First-principles data

| Crystal | Symmetry | Case | Functional | Remark | Result | experiment |
|---|---|---|---|---|---|---|
| VAgAl<sub>2</sub> | P4/mmm | (110) surface, thickness t = 7.8 Å | HSE06 hybrid DFT | - | calculated band-gap energy 0.00 eV | - |
| TiTaRu<sub>2</sub> | Cmmm | - | r2SCAN-L | - | density of states N(E) averaged over approximately E<sub>F</sub> ± 0.4 eV 1.029 states/eV per atom | - |
| ZrNbPd<sub>12</sub>Sb<sub>2</sub> | I4/mmm | - | r2SCAN meta-GGA | - | mass per unit volume 11.09 g/cm^3; average nearest-neighbor distance 2.783 Å; lattice parameter a 8.028 Å; c-axis length 7.923 Å; mean bond length at the Zr site for 12-fold coordination 2.817 Å; mean bond length at the Nb site for 12-fold coordination 2.785 Å | - |
| In<sub>2</sub>Ga<sub>3</sub>AsSb<sub>4</sub> | Imm2 | (100) surface, thickness t = 4.4 Å | HSE06 hybrid DFT | - | ionization potential (IP) 5.09 eV | - |
| GeSi<sub>3</sub>C | R-3m | neutral germanium on the silicon site (Ge<sub>Si</sub>) (site 1 of 3), 40-atom supercell | GFN1-xTB (tight binding) | - | density of states N(E) averaged over approximately E<sub>F</sub> ± 0.4 eV 0.098 states/eV per atom | - |
| A15 Nb<sub>3</sub>In | - | niobium-site zinc (Zn<sub>Nb</sub>), 1 in every 24 substituted | DFT (PBEsol) | - | density of states N(E) averaged over approximately E<sub>F</sub> ± 0.4 eV 1.083 states/eV per atom | - |
| LaRhGeO | P4/nmm | - | MACE-MPA-0 (machine-learned potential) | - | E<sub>form</sub> -2.02 eV/atom | - |
| rhombohedral antimony telluride | R-3m | antimony-site selenium (Se<sub>Sb</sub>), 1 in every 14 substituted | HSE06+D3(BJ) | - | calculated largest energy gap near the Fermi level 0.253 eV; calculated energy gap between occupied and unoccupied states 0.000 eV | undoped Sb2Te3 (rhombohedral, R-3m): band gap = 0.3 eV |
| uranium dibismuthide (UBi<sub>2</sub>) | P4/nmm | (100) surface, thickness t = 4.4 Å | DFT (PBEsol) | not the ground state; doubtful | density of states N(E) averaged over approximately E<sub>F</sub> ± 0.2 eV 2.655 states/eV per atom | - |
| silver thioarsenate (Ag<sub>3</sub>AsS<sub>4</sub>) | Pmn2<sub>1</sub> | arsenic-site niobium (Nb<sub>As</sub>), 1 in every 4 substituted | HSE06 hybrid DFT | - | lattice parameter a 7.935 Å; lattice parameter b 6.998 Å; c-axis length 6.701 Å; average distance from the impurity site to the 4 nearest atoms 2.282 Å; volumetric strain based on volume per atom 0.829 % | - |
| Sc8SeS5 | Immm | - | r2SCAN meta-GGA | - | volume 19.6 Å^3/atom | - |
| Cu<sub>2</sub>HgGeS<sub>2</sub>Te<sub>2</sub> | Fmm2 | (110) surface, thickness t = 8.7 Å | HSE06 hybrid DFT | doubtful: the cells may differ in a second way, such as a distortion that only some of them made, so their differences needn't come from the stated change | calculated minimum vertical band gap 0.478 eV | - |
| UPAs | P4/nmm | (100) surface, thickness t = 5.7 Å | DFT (PBEsol) | - | surface formation energy 1.64 J/m^2 | - |
| LaYCu<sub>2</sub> | Fm-3m | copper-site nickel (Ni<sub>Cu</sub>), 1 in every 16 substituted | HSE06 hybrid DFT | - | density of states N(E) averaged over approximately E<sub>F</sub> ± 0.4 eV 0.642 states/eV per atom | - |
| In<sub>5</sub>P<sub>2</sub>As<sub>2</sub>Sb | Cm | (010) surface, thickness t = 8.6 Å | DFT (PBEsol) | - | surface formation energy 0.54 J/m^2 | - |
| K<sub>2</sub>NaIrH<sub>6</sub> | Fm-3m | (110) surface, thickness t = 5.7 Å | r2SCAN+SOC | - | ionization potential (IP) 3.69 eV | - |
| Ba<sub>3</sub>Ti<sub>4</sub>O<sub>9</sub> | R-3m | barium-site cesium (Cs<sub>Ba</sub>) (12-fold site), 1 in every 6 substituted | optB88-vdW | doubtful: it includes the strain energy of another functional's geometry | energy of substitution 2.00 eV | - |
| Sr2ZnGeN | P21/m | (010) surface, 7.5 Å film | optB88-vdW | doubtful: it includes the strain energy of another functional's geometry | surface formation energy 1.03 J/m^2 | - |
| Mg<sub>2</sub>Pt<sub>3</sub>Al | Cmmm | - | SevenNet-0 (machine-learned potential) | - | bulk modulus B 144 GPa | - |
| Ca<sub>6</sub>VO<sub>8</sub> | Fm-3m | - | DFT (PBEsol) | - | net magnetic moment μ 0.07 μ_B/atom | - |
| MgZn<sub>4</sub>SeTe<sub>4</sub> | Cm | - | r2SCAN meta-GGA | - | volume 28.3 Å^3/atom | - |
| CdIn<sub>4</sub>Sb<sub>4</sub>S | R3m | (11-20) surface, thickness t = 4.5 Å | HSEsol | - | ionization potential (IP) 5.31 eV | - |
| Sr<sub>5</sub>Mg<sub>4</sub>Zn | P4/mmm | (101) surface, thickness t = 11.9 Å | DFT (PBEsol) | - | average nearest-neighbor distance 3.370 Å; film thickness measured between the outermost atomic centers 11.53 Å; minimum nearest-neighbour distance 3.122 Å | - |
| Mg<sub>7</sub>Au | Fm-3m | magnesium-site calcium (Ca<sub>Mg</sub>) (next to 12 Mg), 1 in every 56 substituted | vdW-DF-cx | doubtful: it includes the strain energy of another functional's geometry | energy of substitution 0.41 eV | - |